First-principles data

Compound  Space group  System  Functional  Result
V₂ZnCuO₆  No. 9  -  r2SCAN+U  volume 12.1 Å3/atom
Cs3SmSb2  Ibam  -  harmonic phonons in HSE06 (as a correction to r2SCAN's)  HSE06 frequency of the softest zone-centre optic mode (negative when imaginary) 24 cm^-1; HSE06 highest zone-center phonon frequency without the non-analytical correction 153 cm^-1; lowest phonon frequency at cell-doubling wavevectors (HSE06, negative if imaginary) 11 cm^-1; HSE06 imaginary soft-mode frequency (most negative value, 0 if none) 0 cm^-1; HSE06 maximum phonon frequency ω_max 156 cm^-1; average phonon frequency (HSE06) 66 cm^-1
Y2NiSnSe6  Pnma  -  DFT-r2SCAN  volume 23.6 Å3/atom
Al₅B₃  No. 11  non-spin-polarized  DFT-r2SCAN  volume 13.0 Å3/atom
Mn₃B₂  No. 65  -  DFT-r2SCAN  bulk modulus B 137 GPa
RuPoBr6  C2  -  r2SCAN+rVV10  ρ 5.34 g cm⁻³; energy relative to competing phases 37 meV per atom; cohesion energy 2.67 eV atom⁻¹
CaB2TeO6  P32  -  DFT-r2SCAN  ρ 4.00 g cm⁻³; energy relative to competing phases 14 meV per atom; cohesion energy 5.75 eV atom⁻¹
In₂Sc₂N₃  No. 166  -  DFT-r2SCAN  formation energy per atom -1.10 eV atom⁻¹
ZrLuO₃F  No. 160  -  DFT-r2SCAN  net magnetic moment μ 0.00 μB/atom
GaCu₃Mn₆  No. 5  -  DFT-r2SCAN  largest atom-resolved magnetic moment 3.86 μ_B; saturation magnetization 0.32 T; magnitude of the spin polarization at the Fermi level 15 %; energy advantage of parallel spin alignment over the best alternative arrangement -85 meV per magnetic atom
Mg₃B₂Te₆  No. 167  -  DFT-r2SCAN  net magnetic moment μ 0.00 μB/atom
Cu₃LaSb₂  No. 129  -  r2SCAN+rVV10  net magnetic moment μ 0.00 μB/atom
Ni₃CaSe₄  No. 223  -  DFT-r2SCAN  ρ 5.82 g cm⁻³; energy relative to competing phases 221 meV per atom; cohesion energy 3.89 eV atom⁻¹; N(EF) 0.16 per eV per atom
BeSiBN₃  No. 21  -  DFT-r2SCAN  ρ 3.35 g cm⁻³; energy relative to competing phases 140 meV per atom; cohesion energy 6.09 eV atom⁻¹
Ti6MnSn2  P-62m  double counting: fixed, bands: r2scan, kelvin: 600  r2SCAN+DMFT at 600 K with a fixed double counting, paramagnetic  energy gap from paramagnetic DMFT 0.0 eV; m*/m_band (DMFT) 1.22; DMFT persistent local moment 0.16 μ_B; equal-time local moment from DMFT 1.89 μ_B
TlLiBr₄  No. 14  (012)-oriented surface  r2SCAN+rVV10  surface formation energy 0.16 J/m^2
stibnite Sb₂S₃  -  -  DD-RSH-CAM with spin-orbit coupling  theoretical DD-RSH-CAM Eg(min. direct) − Eg(fundamental) 0.09 eV
PdCu₄O₅  No. 15  -  DFT-HSE06  theoretical Eg (direct) 3.07 eV; ρ 6.56 g cm⁻³; energy relative to competing phases -4 meV per atom
AlScSe₃  No. 36  -  r2SCAN+rVV10  volume 24.9 Å3/atom
AlLaSrO₄  No. 107  non-spin-polarized  DFT-r2SCAN  volume 12.7 Å3/atom
AlFeMnTi  No. 216  (331)-oriented surface  DFT-r2SCAN  surface formation energy 2.09 J/m^2
WSnSr₂O₆  No. 148  -  DFT-r2SCAN  ρ 6.79 g cm⁻³; energy relative to competing phases 53 meV per atom; cohesion energy 5.81 eV atom⁻¹; N(EF) 0.01 per eV per atom
BaMgVF6  P312  -  r2SCAN+U  theoretical Eg 2.41 eV
Ni₂YC₂  No. 129  -  DFT-r2SCAN  formation energy per atom -0.14 eV atom⁻¹